r2SCAN run on Pt2IrZn [Cmmm], on the lattice of Pt2NiZn finished: average nearest-neighbour interatomic distance = 2.629 angstrom, mean bond length between the Ir site and its 12 nearest neighbours = 2.680 angstrom
r2SCAN run on monoclinic ordered Ga0.5Al0.5As [P2/m], on the lattice of GaAlP2 finished: average nearest-neighbour interatomic distance = 2.373 angstrom, mean bond length between the As site and its 4 nearest neighbours = 2.376 angstrom
r2SCAN run on Rb4SiCN4 [C2/m], on the lattice of K4SiCN4 finished: average nearest-neighbour interatomic distance = 1.958 angstrom, mean distance between the Rb site and its first-shell neighbors = 2.925 angstrom
r²SCAN+D3(BJ) run on orthorhombic silicon carbide [Cmmm], +2.25% shear strain between [010] and [100] finished: average nearest-neighbour interatomic distance = 1.620 angstrom, shortest C nearest-neighbour distance = 1.370 angstrom, longest C–neighbour distance in the first coordination sphere = 1.370 angstrom
PBEsol run on orthorhombic Ag2IrCuAl2 [F222], on the lattice of Ru2IrCuAl2 finished: average nearest-neighbour interatomic distance = 2.476 angstrom, mean distance between the Ag site and its first-shell neighbors = 2.582 angstrom
r2SCAN run on monoclinic SrLi2GeS2Se2 [C2], +2% biaxial strain in the (001) plane, other dimensions held finished: average nearest-neighbour interatomic distance = 2.450 angstrom, shortest Sr nearest-neighbour distance = 3.186 angstrom, longest Sr–neighbour distance in the first coordination sphere = 3.354 angstrom
r2SCAN run on rhombohedral In2Al5As4Bi3 [R3m], on the lattice of In2Al5As4Sb3 finished: average nearest-neighbour interatomic distance = 2.535 angstrom, mean bond length between the Bi site and its 4 nearest neighbours = 2.718 angstrom
r2SCAN run on Sr4AlGa3O10 [Fmm2], on the lattice of Ca4AlGa3O10 finished: average nearest-neighbour interatomic distance = 1.927 angstrom, mean bond length between the Sr site and its 7 nearest neighbours = 2.458 angstrom